LDA run on Al4Ca5 (#12), neutral aluminum-site vacancy (next to 1 Al), supercell size: 36 atoms finished: DOS within ~0.4 eV of EF = 0.747 states/eV per atom
HSE06+D3(BJ) run on Pt5S2Se6Te2 (P1) finished: DOS within ~0.4 eV of EF = 0.193 states/eV per atom
HSE06 run on BaFeCoP2 (I-4m2) finished: DOS within ~0.4 eV of EF = 0.292 states/eV per atom
PBEsol run on CaNb2O8Ta (#8) finished: DOS within ~0.4 eV of EF = 0.277 states/eV per atom, alloy formation enthalpy from the Cm parent compounds CaNb3O8 and CaTa3O8 = -1.339 meV/atom
r2SCAN+rVV10 run on Al2CuY (#12) finished: DOS within ~0.4 eV of EF = 0.487 states/eV per atom
SG4 run on MgNTi3 (#166), hafnium-for-titanium substitution, 1/21 substitution finished: DOS within ~0.4 eV of EF = 0.740 states/eV per atom
HSE06 run on Cu3NiSc4 (#123), neutral antisite nickel on the copper sublattice (site 2 of 2), supercell size: 32 atoms finished: DOS within ~0.4 eV of EF = 0.568 states/eV per atom
r2SCAN run on B11 AgTi, yttrium-for-titanium substitution, 1/16 substitution finished: DOS within ~0.4 eV of EF = 0.504 states/eV per atom
r2SCAN run on Mg4Pd3 (#148), lithium-for-palladium substitution, 1/12 substitution (remark: doubtful) finished: DOS within ~0.4 eV of EF = 0.363 states/eV per atom
OFR2 run on CNTa2 (#187), titanium-for-tantalum substitution (site 1 of 4), 4.17% Ti substitution finished: DOS within ~0.4 eV of EF = 0.544 states/eV per atom
HSE06 run on Cu15PdSr16 (#187) finished: DOS within ~0.4 eV of EF = 0.466 states/eV per atom
PBEsol run on CN2Ti2V (#107) finished: DOS within ~0.4 eV of EF = 0.466 states/eV per atom